First-principles data

LAK on r2SCAN geometries predicts that the 84 O atoms in a-In–Ga–Zn–O with cation ratio In:Ga:Zn = 1:1:4 (quenched sample no. 3, free of defects) (remark: such values missed their lab check; a learned potential made the glass) has a mean size of the quadrupole coupling C_Q of ¹⁷O (over all) of 2.91 MHz, a mean size of the quadrupole coupling C_Q of ¹⁷O (over the 21 bonded to 3 metals) of 4.29 MHz and a mean size of the quadrupole coupling C_Q of ¹⁷O (over the 63 bonded to 4 metals) of 2.44 MHz.
HSE06 on r2SCAN geometries gives the 96 O atoms in a-In–Ga–Zn–O with cation ratio In:Ga:Zn = 1:3:2 (quenched sample no. 5, free of defects) (remark: such values missed their lab check; a learned potential made the glass) a mean size of the quadrupole coupling C_Q of ¹⁷O (over all) of 4.32 MHz, a mean size of the quadrupole coupling C_Q of ¹⁷O (over the 65 bonded to 3 metals) of 5.11 MHz and a mean size of the quadrupole coupling C_Q of ¹⁷O (over the 30 bonded to 4 metals) of 2.56 MHz.
LAK on r2SCAN geometries gives the 81 O atoms in amorphous In-Zn-O with In:Zn = 1:3 (quenched sample no. 1, free of defects) (remark: such values missed their lab check; a learned potential made the glass) a mean size of the quadrupole coupling C_Q of ¹⁷O (over all) of 2.44 MHz, a mean size of the quadrupole coupling C_Q of ¹⁷O (over the 7 bonded to 3 metals) of 3.51 MHz and a mean size of the quadrupole coupling C_Q of ¹⁷O (over the 73 bonded to 4 metals) of 2.35 MHz.
LAK on r2SCAN geometries gives the 98 O atoms in a-In–Ga–Zn–O with cation ratio In:Ga:Zn = 2:2:1 (quenched sample no. 5, free of defects) (remark: such values missed their lab check; a learned potential made the glass) a mean size of the quadrupole coupling C_Q of ¹⁷O (over all) of 3.47 MHz, a mean size of the quadrupole coupling C_Q of ¹⁷O (over the 54 bonded to 3 metals) of 4.33 MHz and a mean size of the quadrupole coupling C_Q of ¹⁷O (over the 44 bonded to 4 metals) of 2.42 MHz.
r2SCAN with semicore states gives the 96 O atoms in amorphous InGaZnO4 of low density (4.75 g/cm³) (defect-free, quenched sample 8) (remark: such values missed their lab check; a learned potential made the glass) a mean size of the quadrupole coupling C_Q of ¹⁷O (over all) of 4.45 MHz, a mean size of the quadrupole coupling C_Q of ¹⁷O (over the 74 bonded to 3 metals) of 4.91 MHz and a mean size of the quadrupole coupling C_Q of ¹⁷O (over the 22 bonded to 4 metals) of 2.91 MHz.
LAK on r2SCAN geometries gives a-In–Ga–Zn–O with cation ratio In:Ga:Zn = 1:1:2 (non-defective) (remark: such values missed their lab check; a learned potential made the glass) a mean size of the quadrupole coupling C_Q of ¹⁷O (mean over 6 quenched samples) of 3.28 MHz, a mean size of the quadrupole coupling C_Q of ¹⁷O (lowest of 6 quenched samples) of 3.09 MHz, a mean size of the quadrupole coupling C_Q of ¹⁷O (highest of 6 quenched samples) of 3.42 MHz, a scatter (1σ) of the mean size of the quadrupole coupling C_Q of ¹⁷O (over 6 quenched samples) of 0.11 MHz, a mean size of the quadrupole coupling C_Q of ⁶⁷Zn (mean over 6 quenched samples) of 22.5 MHz and a mean size of the quadrupole coupling C_Q of ⁶⁷Zn (lowest of 6 quenched samples) of 20.5 MHz.
r2SCAN predicts that the 91 O atoms in amorphous In-Ga-Zn oxide (In:Ga:Zn = 2:1:2) (defect-free, quenched sample 3) (remark: such values missed their lab check; a learned potential made the glass) has a mean size of the quadrupole coupling C_Q of ¹⁷O (over all) of 3.12 MHz, a mean size of the quadrupole coupling C_Q of ¹⁷O (over the 28 bonded to 3 metals) of 4.46 MHz and a mean size of the quadrupole coupling C_Q of ¹⁷O (over the 62 bonded to 4 metals) of 2.52 MHz.
LAK on r2SCAN geometries gives the 96 O atoms in amorphous Ga-Zn-O with Ga:Zn = 2:1 (quenched sample no. 1, free of defects) (remark: such values missed their lab check; a learned potential made the glass) a mean size of the quadrupole coupling C_Q of ¹⁷O (over all) of 4.46 MHz, a mean size of the quadrupole coupling C_Q of ¹⁷O (over the 78 bonded to 3 metals) of 4.80 MHz and a mean size of the quadrupole coupling C_Q of ¹⁷O (over the 17 bonded to 4 metals) of 2.88 MHz.